AlMe2(OiPr) adsorbed on amorphous Al2O3 with 7.2 OH per nm², coverage 0.90 per nm², intact
functional: rev-vdW-DF2//r2SCAN+rVV10
remark: not checked against measurements; one small patch, and a learned potential made the glass; counts from the monomer, though the vapour can be largely dimers; the surface is metastable, as it has a lower form; a bond of the surface opens
adsorption energy (negative if bound): -2.24 eV

Co (space group Fm-3m), isolated 0.73 nm thick (110) slab, 6 atomic layers, 300 K, current along [1-10]
functional: RPBE on rescaled PBEsol geometries
remark: not checked against measurements
ballistic conductance divided by width (G_b/W): 12.6 G₀/nm
area-specific ballistic conductance G_bal/A: 1.29 ×10¹⁵ S/m²
(G_bal/A)/(G_bal/A)_bulk: 0.811
CRTA conductivity divided by the bulk value at identical τ: 0.837
majority-spin fraction of the ballistic conductance: 41 %

N loss from TaNCl2* to give TaCl2* and N* on N-terminated ε-TaN(10-11)
functional: RPBE//rev-vdW-DF2
remark: this method puts whole depositions too far uphill
reaction energy E_rxn, non-interacting separate adsorbates: 1.06 eV

self-standing TiO2(100) film of 6 cationic layers derived from the bulk brookite structure, indexed on a 9.2 × 5.4 × 5.1 Å cell, with 1 × (O added as a peroxide) on each face per 28 Å² cell
functional: HSE06 on r2SCAN+rVV10 geometries
remark: this method missed its lab check; the k-mesh can miss a band edge
ionisation energy from the bulk band edge (mean of both faces): 8.91 eV

free-standing ZrO2 slab (parent phase: polar orthorhombic Pca21, orientation: (111), cation layers: 8), polar axis c, in-plane lattice relaxed, with areas as cut, bare
functional: r2SCAN+rVV10
remark: not checked against measurements; includes the effect of the field from its faces' net charge
energy gained by relaxing the in-plane lattice: 2.3 meV per cation

clean W(110) surface, recoil ejection of W from the surface, kick along the outward normal to the W atom, which has 10 W-W bonds to the surface and is outermost, 0.85 nm² cell at 0 K
functional: r2SCAN molecular dynamics
remark: this method missed its lab check on differences between elements' cohesive energies; the free atom's calculated spin isn't the real one's
minimum recoil kinetic energy needed to escape the surface: 10.7 eV
E_th(recoil)/E_removal(frozen atoms): 1.05

α-quartz SiO2(0001) surface with 9.7 F atoms/nm², etch step (*O)2SiF2 + HF(g) + NH3(g) → (*O)SiF3 + *OH + NH3(g) (HF breaking the Si-O back bond, with NH3 as the proton's relay), 1.44 nm² cell
functional: r2SCAN+rVV10
remark: the saddle covers only a later part of the step
lower bound for the imaginary wavenumber at the transition state: 242 1/cm

4H-SiC (space group P63mc), B replacing C, on the quasi-cubic site of C, net spin 1 μB at charge 0 and 0 μB at charge -1
functional: r²SCAN
remark: from an extrapolated curve; such barriers missed their lab check, and real ones can be far lower
height of the crossing point above the initial-state minimum in the configuration coordinate diagram, hole capture at q = -1: 0.06 eV

fluorine-modified α-MoO3(010) (7.0 O/nm² of the bare surface replaced, each by 2 F), reaction O(surface) + F2(g) → 2 F(surface) + 1/2 O2(g), 1.29 nm² cell
functional: rev-vdW-DF2//r2SCAN+rVV10
remark: not checked against measurements; a rebuilt layer, which a real surface needn't reach; the slab may be too thin
mean ΔE_rxn from zero up to this coverage: -3.38 eV

amorphous gallium-zinc oxide (1:2 Ga:Zn), O atom (bonded to 1 Ga and 3 Zn at 1.84 to 2.14 Å), defect-free, quenched sample 2
functional: HSE06 on r2SCAN geometries
remark: such values missed their lab check; a learned potential made the glass; the sign means little, as η is near 1
¹⁷O quadrupole coupling C_Q (eQV_zz/h): -3.47 MHz

gas-phase reaction Al(CH3)3 + SiH3NHSiH3 → Al(N(SiH3)2)(CH3)2 + CH4, second reactant: a molecular model of an imide bridge; surface modeled: silicon nitride
functional: transition-state theory with Eckart tunneling on CCSD(T)//ωB97X-D3(BJ)
remark: not checked against measurements
log10 k at 100 °C (high-pressure limit, k in cm³ molecule⁻¹ s⁻¹): -17.8
log10 k at 200 °C (high-pressure limit, k in cm³ molecule⁻¹ s⁻¹): -17.4
log10 k at 300 °C (high-pressure limit, k in cm³ molecule⁻¹ s⁻¹): -17.0
log10 k at 400 °C (high-pressure limit, k in cm³ molecule⁻¹ s⁻¹): -16.6

polar orthorhombic Hf0.5Zr0.5O2 (space group 29) with cation-site Al at 6.25% and compensating O vacancies on 1.56% of the O sublattice, (001) film at -3% biaxial strain, one quasi-random Hf15Zr15Al2O63 cell, uniform polarization reversal with oxygen crossing the cation planes, through Pbcm
functional: PBEsol
remark: the same calculation in r2SCAN+rVV10 missed its lab check; real films switch at far lower fields
intrinsic coercive field from the maximum slope of the switching path, forward: 15.3 MV/cm
intrinsic coercive field from the maximum slope of the switching path, backward: 11.8 MV/cm